First-principles data

crystal  symmetry  case  method  remark  defect formation enthalpy ΔHf [eV]
Y2ZnAl  P4/mmm  neutral H interstitial, 32-atom cell, from the pure elements  r2SCAN+SOC  doubtful: it includes the strain energy of another functional's geometry  -0.29
Sc2HfRu3  P-3m1  neutral Ru-on-Hf antisite, 36-atom cell, from the pure elements  TM  doubtful: it includes the strain energy of another functional's geometry  2.38
orthorhombic sodium aurate (NaAuO2)  Cmcm, No. 63  neutral oxygen interstitial, 48-atom supercell, referenced to the pure elements  optB88-vdW  doubtful: it includes the strain energy of another functional's geometry  0.73
tetragonal Y4Au5In  P4/mmm, No. 123  neutral antisite yttrium on the gold sublattice (next to 6 Au and 8 Y), 40-atom supercell, referenced to the pure elements  vdW-DF  doubtful: it includes the strain energy of another functional's geometry  3.14
orthorhombic La3SnSb2  Immm, No. 71  neutral oxygen in an interstitial position, 30-atom supercell, referenced to the pure elements  r²SCAN  -  -3.39
Rb2MnF5  P4/mmm  neutral H interstitial, 32-atom cell, from the pure elements  r2SCAN+rVV10  -  0.56
Y2ZnSb4  P-4m2  neutral Zn-on-Sb antisite (site 2 of 3), 28-atom cell, from the pure elements  SG4  doubtful: it includes the strain energy of another functional's geometry  0.80
CsCl-type CaPd  Pm-3m  neutral N interstitial, 32-atom cell, Ca-rich  SG4  doubtful: it includes the strain energy of another functional's geometry  -0.17
tetragonal Ru3CoAl4  P4/mmm, No. 123  neutral vacancy on the ruthenium sublattice (8-fold site), 32-atom supercell, referenced to the pure elements  r2SCAN+SOC  -  1.46
triclinic Cd2HgZnS4  P1, No. 1  neutral vacancy on the mercury sublattice, 32-atom supercell, referenced to the pure elements  HSE  doubtful: it includes the strain energy of another functional's geometry  3.92
rhombohedral CdHg3Zn3Te7  R3m, No. 160  neutral vacancy on the tellurium sublattice (site 2 of 7), 42-atom supercell, referenced to the pure elements  r2SCAN+SOC  doubtful: it includes the strain energy of another functional's geometry  1.94
trigonal CsAgZrF6  P312, No. 149  neutral fluorine interstitial, 27-atom supercell, referenced to the pure elements  LDA  doubtful: it includes the strain energy of another functional's geometry  -1.43
orthorhombic K4H3Cl  Cmmm, No. 65  neutral vacancy on the hydrogen sublattice (site 1 of 2), 48-atom supercell, referenced to the pure elements  GGA-PBEsol  -  1.05
cubic NpPd3  Pm-3m, No. 221  neutral vacancy on the palladium sublattice, 32-site supercell, μ_Pd at the Pd-rich limit  MACE-MPA-0 (machine-learned potential)  -  1.74
ZnBi2F12  -  neutral vacancy on the fluorine sublattice (site 3 of 6) in a sheet, 30-atom supercell, referenced to the pure elements  r²SCAN  doubtful: it includes the strain energy of another functional's geometry  2.13
SrLa2Ag2Al7  C2/m  neutral La-on-Ag antisite, 36-atom cell, from the pure elements  OFR2  doubtful: it includes the strain energy of another functional's geometry  1.48